## Pm-3m TmIn3(100) on Pnma SrCO3(101)
r2SCAN+rVV10 results
shortest interatomic distance across the interface: 2.23 angstrom
interfacial dipole shift: 2.14 eV

## hexagonal WS$_2$(0001)/tetragonal MgGeAs$_2$(110) stack
r2SCAN+rVV10 results
work of separation per unit area: 0.24 J m-2
shortest interatomic distance across the interface: 3.00 angstrom
interfacial dipole shift: -0.06 eV

## Ti$_5$Si$_3$/Cd$_2$SeTe(001) metal-semiconductor junction
r2SCAN with HSE06 band edges results
remark: this method failed a lab check: a barrier's change between two contacts on one III–V crystal; this method failed a lab check: a barrier's change between two nitrides or other such compounds on Si or Ge
φ$_{Bn}$: -0.14 eV
φ$_{Bp}$: 1.23 eV

## monoclinic TiO(001)/triclinic In$_4$Sn$_3$O$_{12}$(001) stack
r2SCAN+rVV10 results
shortest interatomic distance across the interface: 1.81 angstrom
interfacial dipole shift: -1.55 eV

## substitutional Be on the Ga or In site at the In$_{0.5}$Ga$_{0.5}$As/InP(001) heterointerface, areal density 1.43 × 10¹⁴ cm⁻²
HSE06 hybrid DFT results
energy at the In site in bulk InP relative to the main interface site: 0.31 eV
energy with respect to the main interfacial site when replacing indium in the first atomic layer of InP: 0.08 eV
relative energy (Ga site in the 2nd atomic layer of In$_{0.5}$Ga$_{0.5}$As vs. main interface site): 0.00 eV
energy at the Ga site in bulk In$_{0.5}$Ga$_{0.5}$As relative to the main interface site: -0.02 eV

## amorphous Al2Si2O7 on GaAs
dielectric-dependent PBE0 results
remark: a learned potential made the glass; this method failed its lab check
calculated band gap of the dielectric: 8.555 eV

## cubic CdSe(100)/cubic CdS(100) stack, fit 2
r2SCAN+rVV10 results
work of separation per unit interface area: 1.98 J m-2
shortest interatomic distance across the interface: 2.53 angstrom
potential step due to the interface dipole: -0.16 eV

## cubic ScPd$_3$(111)/rhombohedral CaPtF$_6$(01$\bar{1}$2) stack
r2SCAN+rVV10 results
shortest interatomic distance across the interface: 1.98 angstrom
interfacial dipole shift: -1.29 eV

## Ta$_2$Si/Si(001) metal-semiconductor junction, with C segregated at the interface
r2SCAN with HSE06 band edges results
remark: this method failed its lab check
φ$_{Bn}$: 0.29 eV
φ$_{Bp}$: 0.83 eV

## C2/m Ga2O3(100) on Fd-3m ZnFe2O4(100)
r2SCAN+rVV10 with HSE06 band edges results
ΔE$_v$ (Ga$_2$O$_3$ relative to ZnFe$_2$O$_4$): 0.45 eV
ΔE$_c$ (Ga$_2$O$_3$ relative to ZnFe$_2$O$_4$): 1.73 eV

## As$_2$SO$_6$ bilayer
r2SCAN+rVV10 results
remark: this method failed a lab check: normal stiffness
perpendicular interlayer spring constant per unit area (k$_⊥$): 83.6 GPa/nm

## hexagonal SrIn$_2$P$_2$(10$\bar{1}$0)/cubic SrZrO$_3$(110) stack
r2SCAN+rVV10 results
work of separation per unit area: 0.81 J m-2
shortest interatomic distance across the interface: 2.15 angstrom
interfacial dipole shift: 0.22 eV